Computed values

La3Rh9B2Ge (P-3m1), V_Rh^{0} (14-fold site), 30-atom simulation cell by r²SCAN+rVV10+SOC → density of states within about 0.4 eV of the Fermi level 0.475 states/eV per atom
intermetallic Hf2NiCu3Ga2 (P3m1) by MACE-MPA-0 (machine-learned potential) → shear modulus (Hill average) 65.76 GPa, Young's modulus (Hill average) 171.0 GPa, elastic constant C11 230.6 GPa, elastic constant C12 115.8 GPa, elastic constant C13 83.09 GPa, elastic constant C33 257.6 GPa
CoPt3Ni2Cu2Al8 (I4mm) by GGA-PBEsol → formation energy -0.64 eV/atom
intermetallic NbIr2Cu, (100) thin film, ~8 Å slab cut parallel to {110} of the tetragonal parent structure, with Ag occupying the outermost Cu sites by TM → calculated band gap 0.00 eV
lithium iridium oxide (Li3IrO4) (P-1) by r2SCAN meta-GGA → largest spin moment on one atom 0.908 μB
rubidium cesium gold arsenide (RbCsAu4As2) (F222) by revPBE0 (remark: doubtful) → refractive index at 589 nm 3.445
niobium rhodium indium antimonide (Nb2Rh2InSb) (I-42d), (110) facet, d_slab = 4.3 Å by HSE06 hybrid DFT (remark: doubtful: it includes the strain energy of another functional's geometry) → surface energy 1.88 J/m2
intermetallic MgLa3Al2 (P-3m1) by r²SCAN+D3(BJ) → density of states within about 0.4 eV of the Fermi level 0.676 states/eV per atom
ordered W1.5Mo1.5Ni (P4mm) by r2SCAN meta-GGA → density of states within about 0.4 eV of the Fermi level 0.825 states/eV per atom
magnesium silicide (Mg2Si) (P-62m), Si_i^{0}, Mg-rich environment, 54 atoms per supercell by MS2 (remark: doubtful: it includes the strain energy of another functional's geometry) → formation energy -0.58 eV
cesium thallium manganese chloride (Cs2TlMnCl6), (110) thin film, thickness t ≈ 8 Å (ordered-cell indices), I substitution at the outermost Cl sites by DFT-LDA (remark: doubtful: the smearing may have much effect on the result) → net magnetic moment 0.40 μB/atom
barium gold tin antimonide (BaAu2SnSb) (I-4m2), (100) facet, d_slab = 9.4 Å by DFT-LDA → density of states within about 0.2 eV of the Fermi level 0.526 states/eV per atom